First-principles data

Task: estimate the optB88-vdW result for Pt₂ZrSe₅Te (Cm, no. 8) (remark: doubtful).
Answer: electron effective mass m* 0.55 m0

Task: estimate the LDA+U result for BeAgVO4 (I-4) (remark: doubtful).
Answer: electron effective mass m* 2.12 m0

Q: What does r2SCAN+D3(BJ) give for TaS₂H (R3m, no. 160)?
A: The electron effective mass m* is 0.66 m0.

Task: estimate the r2SCAN+rVV10 result for YRb₃I₆ (R3̄, no. 148) (remark: doubtful).
Answer: electron effective mass m* 1.84 m0

Q: What does LMBJ give for RbLiTe (P-6m2)?
A: The electron effective mass m* is 0.36 m0.

Task: estimate the DFT (r2SCAN) result for TlCs₃Cl₄ (I4/mmm, no. 139).
Answer: electron effective mass m* 0.83 m0

Task: estimate the DFT (r2SCAN) result for KRb₃I₈ (Cm, no. 8) (remark: doubtful).
Answer: electron effective mass m* 0.50 m0

Task: estimate the DFT (r2SCAN) result for Y₄GeO₈ (C2/m, no. 12).
Answer: electron effective mass m* 0.60 m0

Task: estimate the rVV10 result for WMo2STe3Se2 (Cm) (remark: doubtful).
Answer: electron effective mass m* 0.66 m0

Q: What does r2SCAN+rVV10+SOC give for ZnPb₃STe₃ (Amm2, no. 38)?
A: The electron effective mass m* is 0.15 m0.

Task: estimate the DFT (PBEsol) result for RbBaP (P63/mmc).
Answer: electron effective mass m* 0.28 m0

Q: What does DFT (PBEsol) give for YInO₃ (yttrium indate) (Pna2₁, no. 33)?
A: The electron effective mass m* is 0.37 m0.

Task: estimate the DFT (PBEsol) result for NaKRbAs (F4̄3m, no. 216).
Answer: electron effective mass m* 0.08 m0

Task: estimate the TASK result for In₂ScN₃ (P3̄m1, no. 164).
Answer: electron effective mass m* 0.19 m0

Q: What does TASK give for Cu2SnCl6 (R3)?
A: The electron effective mass m* is 0.73 m0.

Q: What does DFT (r2SCAN) give for Al₇P₂As₅ (R3m, no. 160)?
A: The electron effective mass m* is 0.32 m0.

Q: What does DFT (LDA) give for Ac₄N₂O₂BrCl (Cm, no. 8)?
A: The electron effective mass m* is 0.31 m0.

Task: estimate the r2SCAN+D3(BJ)-ATM result for AuAgK₂Cs₂Sb₂ (P1̄, no. 2).
Answer: electron effective mass m* 0.36 m0

Task: estimate the optB88-vdW result for Zn₂SCl₂ (P3̄m1, no. 164).
Answer: electron effective mass m* 0.34 m0

Q: What does r2SCAN+D3(BJ) give for GaInMg₂Li₂O₆ (C2, no. 5)?
A: The electron effective mass m* is 0.34 m0.

Q: What does rMGGAC give for Pb₃S₂Se (P3̄m1, no. 164) (remark: doubtful)?
A: The electron effective mass m* is 0.17 m0.

Q: What does DFT (PBEsol) give for Rb2PdF3Br (Amm2) (remark: doubtful)?
A: The electron effective mass m* is 1.51 m0.

Q: What does DFT (r2SCAN) give for Ga4AlAs2P3 (Imm2)?
A: The electron effective mass m* is 0.32 m0.

Q: What does SG4 give for HfRbCsCl₆ (F4̄3m, no. 216) (remark: doubtful)?
A: The electron effective mass m* is 1.95 m0.

Task: estimate the DFT (PBEsol) result for Hf₂Zn₂SO₅ (P1, no. 1).
Answer: electron effective mass m* 0.35 m0

Q: What does DFT (r2SCAN) give for AlGa3C2O2 (Fmm2)?
A: The electron effective mass m* is 0.23 m0.

Q: What does DFT (r2SCAN) give for Rb2PN5 (Fmmm)?
A: The electron effective mass m* is 1.08 m0.

Task: estimate the r2SCAN+SOC result for AlIn₃P₂Sb₂ (Pmm2, no. 25).
Answer: electron effective mass m* 0.06 m0

Task: estimate the DFT (r2SCAN) result for AlScN₂ (R3m, no. 160) (P = 8 GPa) (remark: doubtful).
Answer: electron effective mass m* 1.65 m0

Q: What does hybrid DFT (HSE06) give for Ga₃In₂BP₆ (Pmm2, no. 25)?
A: The electron effective mass m* is 0.41 m0.

Q: What does DFT (r2SCAN) give for Ag₃CuBa₂O₄ (C2/m, no. 12)?
A: The electron effective mass m* is 1.13 m0.

Task: estimate the rev-vdW-DF2 result for AuRb₄ICl₂ (P2/m, no. 10).
Answer: electron effective mass m* 0.69 m0